First-principles data

GeSc2Se2Te2 (space group I-4m2, No. 119) by WC (remark: doubtful: the gap is so narrow that the bands may be inverted) -> hole effective mass m_h* harmonically averaged over directions 0.239 m0
Mg2CdHgTe4 (space group Cm, No. 8) by RPBE -> hole effective mass m_h* harmonically averaged over directions 0.261 m0